Relaxed structures from a DFT study of these cases, among others:
- an antiparallel bilayer of H-WTe2 on ZrS2 in AbC AcA stacking; sites lettered from the bottom, anions in capitals, strained to a common lattice
- an antiparallel bilayer of H-WTe2 on ZrS2 in AbC BaB stacking; sites lettered from the bottom, anions in capitals, strained to a common lattice
- an antiparallel bilayer of H-WTe2 on ZrS2 midway between AbC AcA and AbC BaB stacking; sites lettered from the bottom, anions in capitals, strained to a common lattice
- an antiparallel bilayer of H-WTe2 on ZrS2 in AbC CbC stacking; sites lettered from the bottom, anions in capitals, strained to a common lattice
- an antiparallel bilayer of H-WTe2 on ZrS2 sliding from AbC AcA to AbC BaB stacking; sites lettered from the bottom, anions in capitals, strained to a common lattice
- an antiparallel bilayer of H-WTe2 on ZrS2 with its upper layer shifted 1/6 of the cell's long diagonal from AbC CbC stacking; sites lettered from the bottom, anions in capitals, strained to a common lattice
- an antiparallel bilayer of H-WTe2 on ZrS2 with its upper layer shifted 5/12 of the cell's long diagonal from AbC CbC stacking; sites lettered from the bottom, anions in capitals, strained to a common lattice
- an antiparallel bilayer of H-WTe2 on ZrS2 with its upper layer shifted 7/12 of the cell's long diagonal from AbC CbC stacking; sites lettered from the bottom, anions in capitals, strained to a common lattice

They can include metastable forms, forms that only their symmetry keeps from distorting, and reference structures, such as a clean host or a free molecule. Many lattices were held, and may come from another functional.

A free-standing sheet (2 S, 2 Te, 1 W and 1 Zr atoms), relaxed in r2SCAN+rVV10:
6
Lattice="3.1209 -1.8018 0 3.1209 1.8018 0 0 0 24" pbc="T T F"
S 0 0 6.834
Zr 2.081 0 8.309
S 4.161 0 9.788
Te 4.161 0 13.612
W 2.081 0 15.39
Te 4.161 0 17.166

A free-standing sheet (2 S, 2 Te, 1 W and 1 Zr atoms), relaxed in r2SCAN+rVV10 with the layers' lateral shift held:
6
Lattice="3.1209 -1.8018 0 3.1209 1.8018 0 0 0 24" pbc="T T F"
S 0.002 0 6.957
Zr 2.083 0 8.433
S 4.157 0 9.913
Te 5.205 0 13.488
W 3.121 0 15.266
Te 5.198 0 17.042

A free-standing sheet (2 S, 2 Te, 1 W and 1 Zr atoms), relaxed in r2SCAN+rVV10:
6
Lattice="3.1209 -1.8018 0 3.1209 1.8018 0 0 0 24" pbc="T T F"
S 0 0 7.126
Zr 2.081 0 8.6
S 4.161 0 10.085
Te 0 0 13.318
W 4.161 0 15.097
Te 0 0 16.873

A free-standing sheet (2 S, 2 Te, 1 W and 1 Zr atoms), relaxed in r2SCAN+rVV10 with the layers' lateral shift held:
6
Lattice="3.1209 -1.8018 0 3.1209 1.8018 0 0 0 24" pbc="T T F"
S 6.24 0 7.093
Zr 2.079 0 8.567
S 4.164 0 10.052
Te 0.518 0 13.351
W 4.681 0 15.13
Te 0.522 0 16.906

A free-standing sheet (2 S, 2 Te, 1 W and 1 Zr atoms), relaxed in r2SCAN+rVV10 with the layers' lateral shift held:
6
Lattice="3.1209 -1.8018 0 3.1209 1.8018 0 0 0 24" pbc="T T F"
S 6.241 0 7.047
Zr 2.079 0 8.521
S 4.163 0 10.005
Te 1.04 0 13.397
W 5.201 0 15.176
Te 1.041 0 16.952

A free-standing sheet (2 S, 2 Te, 1 W and 1 Zr atoms), relaxed in r2SCAN+rVV10 with the layers' lateral shift held:
6
Lattice="3.1209 -1.8018 0 3.1209 1.8018 0 0 0 24" pbc="T T F"
S 0 0 7.04
Zr 2.08 0 8.514
S 4.161 0 9.998
Te 1.561 0 13.404
W 5.721 0 15.183
Te 1.56 0 16.96

A free-standing sheet (2 S, 2 Te, 1 W and 1 Zr atoms), relaxed in r2SCAN+rVV10:
6
Lattice="3.1209 -1.8018 0 3.1209 1.8018 0 0 0 24" pbc="T T F"
S 0 0 7.052
Zr 2.081 0 8.525
S 4.161 0 10.011
Te 2.081 0 13.392
W 0 0 15.171
Te 2.081 0 16.948

A free-standing sheet (2 S, 2 Te, 1 W and 1 Zr atoms), relaxed in r2SCAN+rVV10 with the layers' lateral shift held:
6
Lattice="3.1209 -1.8018 0 3.1209 1.8018 0 0 0 24" pbc="T T F"
S 6.24 0 6.938
Zr 2.079 0 8.413
S 4.164 0 9.894
Te 3.118 0 13.507
W 1.04 0 15.285
Te 3.123 0 17.061

A free-standing sheet (2 S, 2 Te, 1 W and 1 Zr atoms), relaxed in rev-vdW-DF2:
6
Lattice="3.1084 -1.7946 0 3.1084 1.7946 0 0 0 24" pbc="T T F"
S 0 0 6.854
Zr 2.072 0 8.343
S 4.145 0 9.836
Te 4.145 0 13.548
W 2.072 0 15.348
Te 4.145 0 17.146

A free-standing sheet (2 S, 2 Te, 1 W and 1 Zr atoms), relaxed in rev-vdW-DF2 with the layers' lateral shift held:
6
Lattice="3.1084 -1.7946 0 3.1084 1.7946 0 0 0 24" pbc="T T F"
S 0.002 0 6.975
Zr 2.076 0 8.464
S 4.139 0 9.96
Te 5.184 0 13.426
W 3.109 0 15.227
Te 5.177 0 17.024

A free-standing sheet (2 S, 2 Te, 1 W and 1 Zr atoms), relaxed in rev-vdW-DF2:
6
Lattice="3.1084 -1.7946 0 3.1084 1.7946 0 0 0 24" pbc="T T F"
S 0 0 7.148
Zr 2.072 0 8.635
S 4.145 0 10.138
Te 0 0 13.251
W 4.145 0 15.053
Te 0 0 16.851

A free-standing sheet (2 S, 2 Te, 1 W and 1 Zr atoms), relaxed in rev-vdW-DF2 with the layers' lateral shift held:
6
Lattice="3.1084 -1.7946 0 3.1084 1.7946 0 0 0 24" pbc="T T F"
S 6.216 0 7.113
Zr 2.069 0 8.6
S 4.148 0 10.102
Te 0.516 0 13.286
W 4.662 0 15.088
Te 0.52 0 16.886

A free-standing sheet (2 S, 2 Te, 1 W and 1 Zr atoms), relaxed in rev-vdW-DF2 with the layers' lateral shift held:
6
Lattice="3.1084 -1.7946 0 3.1084 1.7946 0 0 0 24" pbc="T T F"
S 6.216 0 7.066
Zr 2.07 0 8.553
S 4.147 0 10.055
Te 1.035 0 13.333
W 5.18 0 15.135
Te 1.037 0 16.933

A free-standing sheet (2 S, 2 Te, 1 W and 1 Zr atoms), relaxed in rev-vdW-DF2 with the layers' lateral shift held:
6
Lattice="3.1084 -1.7946 0 3.1084 1.7946 0 0 0 24" pbc="T T F"
S 0 0 7.054
Zr 2.072 0 8.54
S 4.145 0 10.042
Te 1.555 0 13.346
W 5.698 0 15.148
Te 1.554 0 16.946

A free-standing sheet (2 S, 2 Te, 1 W and 1 Zr atoms), relaxed in rev-vdW-DF2:
6
Lattice="3.1084 -1.7946 0 3.1084 1.7946 0 0 0 24" pbc="T T F"
S 0 0 7.065
Zr 2.072 0 8.551
S 4.145 0 10.053
Te 2.072 0 13.335
W 0 0 15.136
Te 2.072 0 16.935

A free-standing sheet (2 S, 2 Te, 1 W and 1 Zr atoms), relaxed in rev-vdW-DF2 with the layers' lateral shift held:
6
Lattice="3.1084 -1.7946 0 3.1084 1.7946 0 0 0 24" pbc="T T F"
S 6.215 0 6.953
Zr 2.071 0 8.441
S 4.147 0 9.938
Te 3.106 0 13.447
W 1.036 0 15.249
Te 3.111 0 17.047

A free-standing sheet (2 S, 2 Te, 1 W and 1 Zr atoms), relaxed in optB86b-vdW:
6
Lattice="3.1048 -1.7926 0 3.1048 1.7926 0 0 0 24" pbc="T T F"
S 0 0 6.849
Zr 2.07 0 8.34
S 4.14 0 9.835
Te 4.14 0 13.551
W 2.07 0 15.352
Te 4.14 0 17.151

A free-standing sheet (2 S, 2 Te, 1 W and 1 Zr atoms), relaxed in optB86b-vdW with the layers' lateral shift held:
6
Lattice="3.1048 -1.7926 0 3.1048 1.7926 0 0 0 24" pbc="T T F"
S 0.002 0 6.969
Zr 2.073 0 8.46
S 4.135 0 9.958
Te 5.178 0 13.429
W 3.105 0 15.231
Te 5.171 0 17.03

A free-standing sheet (2 S, 2 Te, 1 W and 1 Zr atoms), relaxed in optB86b-vdW:
6
Lattice="3.1048 -1.7926 0 3.1048 1.7926 0 0 0 24" pbc="T T F"
S 0 0 7.142
Zr 2.07 0 8.631
S 4.14 0 10.136
Te 0 0 13.255
W 4.14 0 15.058
Te 0 0 16.856

A free-standing sheet (2 S, 2 Te, 1 W and 1 Zr atoms), relaxed in optB86b-vdW with the layers' lateral shift held:
6
Lattice="3.1048 -1.7926 0 3.1048 1.7926 0 0 0 24" pbc="T T F"
S 6.209 0 7.108
Zr 2.067 0 8.597
S 4.144 0 10.101
Te 0.515 0 13.29
W 4.657 0 15.092
Te 0.52 0 16.891

A free-standing sheet (2 S, 2 Te, 1 W and 1 Zr atoms), relaxed in optB86b-vdW with the layers' lateral shift held:
6
Lattice="3.1048 -1.7926 0 3.1048 1.7926 0 0 0 24" pbc="T T F"
S 6.209 0 7.06
Zr 2.068 0 8.549
S 4.142 0 10.052
Te 1.034 0 13.337
W 5.174 0 15.14
Te 1.036 0 16.939

A free-standing sheet (2 S, 2 Te, 1 W and 1 Zr atoms), relaxed in optB86b-vdW with the layers' lateral shift held:
6
Lattice="3.1048 -1.7926 0 3.1048 1.7926 0 0 0 24" pbc="T T F"
S 0 0 7.049
Zr 2.07 0 8.537
S 4.14 0 10.04
Te 1.553 0 13.349
W 5.692 0 15.152
Te 1.552 0 16.951

A free-standing sheet (2 S, 2 Te, 1 W and 1 Zr atoms), relaxed in optB86b-vdW:
6
Lattice="3.1048 -1.7926 0 3.1048 1.7926 0 0 0 24" pbc="T T F"
S 0 0 7.059
Zr 2.07 0 8.547
S 4.14 0 10.051
Te 2.07 0 13.339
W 0 0 15.141
Te 2.07 0 16.941

A free-standing sheet (2 S, 2 Te, 1 W and 1 Zr atoms), relaxed in optB86b-vdW with the layers' lateral shift held:
6
Lattice="3.1048 -1.7926 0 3.1048 1.7926 0 0 0 24" pbc="T T F"
S 6.208 0 6.948
Zr 2.069 0 8.438
S 4.143 0 9.937
Te 3.102 0 13.451
W 1.035 0 15.253
Te 3.107 0 17.052

A free-standing sheet (2 S, 2 Te, 1 W and 1 Zr atoms), relaxed in LDA:
6
Lattice="3.0604 -1.7669 0 3.0604 1.7669 0 0 0 24" pbc="T T F"
S 0 0 6.921
Zr 2.04 0 8.402
S 4.081 0 9.887
Te 4.081 0 13.51
W 2.04 0 15.295
Te 4.081 0 17.078

A free-standing sheet (2 S, 2 Te, 1 W and 1 Zr atoms), relaxed in LDA with the layers' lateral shift held:
6
Lattice="3.0604 -1.7669 0 3.0604 1.7669 0 0 0 24" pbc="T T F"
S 0.001 0 7.055
Zr 2.043 0 8.535
S 4.076 0 10.023
Te 5.103 0 13.374
W 3.061 0 15.161
Te 5.098 0 16.944

A free-standing sheet (2 S, 2 Te, 1 W and 1 Zr atoms), relaxed in LDA:
6
Lattice="3.0604 -1.7669 0 3.0604 1.7669 0 0 0 24" pbc="T T F"
S 0 0 7.246
Zr 2.04 0 8.723
S 4.081 0 10.222
Te 0 0 13.181
W 4.081 0 14.969
Te 0 0 16.751

A free-standing sheet (2 S, 2 Te, 1 W and 1 Zr atoms), relaxed in LDA with the layers' lateral shift held:
6
Lattice="3.0604 -1.7669 0 3.0604 1.7669 0 0 0 24" pbc="T T F"
S 6.12 0 7.208
Zr 2.037 0 8.686
S 4.085 0 10.183
Te 0.508 0 13.218
W 4.59 0 15.006
Te 0.513 0 16.789

A free-standing sheet (2 S, 2 Te, 1 W and 1 Zr atoms), relaxed in LDA with the layers' lateral shift held:
6
Lattice="3.0604 -1.7669 0 3.0604 1.7669 0 0 0 24" pbc="T T F"
S 0 0 7.152
Zr 2.037 0 8.63
S 4.084 0 10.125
Te 1.019 0 13.275
W 5.1 0 15.063
Te 1.022 0 16.846

A free-standing sheet (2 S, 2 Te, 1 W and 1 Zr atoms), relaxed in LDA with the layers' lateral shift held:
6
Lattice="3.0604 -1.7669 0 3.0604 1.7669 0 0 0 24" pbc="T T F"
S 0 0 7.132
Zr 2.039 0 8.609
S 4.082 0 10.105
Te 1.53 0 13.296
W 5.611 0 15.083
Te 1.531 0 16.867

A free-standing sheet (2 S, 2 Te, 1 W and 1 Zr atoms), relaxed in LDA:
6
Lattice="3.0604 -1.7669 0 3.0604 1.7669 0 0 0 24" pbc="T T F"
S 0 0 7.14
Zr 2.04 0 8.617
S 4.081 0 10.114
Te 2.04 0 13.288
W 0 0 15.075
Te 2.04 0 16.859

A free-standing sheet (2 S, 2 Te, 1 W and 1 Zr atoms), relaxed in LDA with the layers' lateral shift held:
6
Lattice="3.0604 -1.7669 0 3.0604 1.7669 0 0 0 24" pbc="T T F"
S 6.12 0 7.025
Zr 2.04 0 8.504
S 4.082 0 9.994
Te 3.059 0 13.404
W 1.02 0 15.191
Te 3.062 0 16.974

A free-standing sheet (2 S, 2 Te, 1 W and 1 Zr atoms), relaxed in r2SCAN+rVV10 with the layers' lateral shift held:
6
Lattice="3.1209 -1.8018 0 3.1209 1.8018 0 0 0 24" pbc="T T F"
S 3.12 1.799 7.01
Zr 2.079 -0.001 8.484
S 4.163 0.004 9.966
Te 1.04 0.447 13.436
W 5.201 0.451 15.214
Te 1.041 0.454 16.99
